compound	case	theory	remark	result
amorphous Ge–Si–Se–S (38 at.% Ge, 14 at.% Si, 33.1 at.% Se and 14.9 at.% S)	-	HSE06 hybrid DFT	a learned potential made the glass	computed band gap excluding tail states 1.994 eV
hydrogenated amorphous silicon, with 10% H	holes trapped by the film itself, mean over sites	HSE06 hybrid DFT	this method failed its lab check in oxides; a learned potential made the glass	(0/+1) level relative to the valence band maximum 0.19 eV; (0/+1) level's depth below the conduction band minimum 1.29 eV
amorphous In–Sb–Se (11 at.% In, 33 at.% Sb and 56 at.% Se)	-	r²SCAN with HSE06's shift	a learned potential made the glass; this method failed a lab check: Tauc gap, between like materials	computed band gap energy by the Tauc method 1.143 eV
amorphous Ge–Sb–Se (31 at.% Ge, 22 at.% Sb and 47 at.% Se)	-	r²SCAN+rVV10	a learned potential made the glass	site-averaged Ge Born charge 1.89 e; site-averaged Sb Born charge 1.75 e; site-averaged Se Born charge -2.09 e